Calculated properties

| Crystal | Symmetry | Case | Method | Remark | Result |
|---|---|---|---|---|---|
| Sc₃BSn | Pm3̄m | - | WC | - | calculated E_gap (HOMO-LUMO) 0.000 eV |
| Y2Pd6Sb3 | P-62m | (10-10) surface, 6.6 Å film | r²SCAN | - | surface energy per unit area 1.05 J m-2 |
| Ba5SrTi4O14 | Amm2 | - | r²SCAN | doubtful | hole effective mass m_h* harmonically averaged over directions 1.432 m_e |
| yttrium gold silicide (YAuSi) | P6₃mc | (112̄0) surface, thickness t = 10.6 Å | r²SCAN+D3(BJ)-ATM+SOC | - | calculated electronic band gap 0.00 eV |
| MgZn₂Hg₂Se₂Te₃ | P1 | - | EV93 | - | hole effective mass m_h* harmonically averaged over directions 0.244 m_e |
| gold copper germanide (Au₅Cu₄Ge) | P4/mmm | (101) surface, thickness t = 9.2 Å | GGA-PBEsol | - | mean NN distance 2.597 angstrom; film thickness t from the outermost nuclear positions 8.263 angstrom; shortest interatomic distance d_min 2.520 angstrom |
| Pb₂CdSeTe₂ | P3m1 | (112̄0) surface, thickness t = 6.6 Å | BLYP | doubtful: it includes the strain energy of another functional's geometry | surface energy per unit area 0.15 J m-2 |
| CoAuIn | P3m1 | - | HSE06 | - | density of electronic states g(E) within roughly 0.2 eV on either side of the Fermi level 0.243 states/eV per atom; spin polarization near the Fermi level -17.99 %; highest spin moment of any atom 1.948 μB |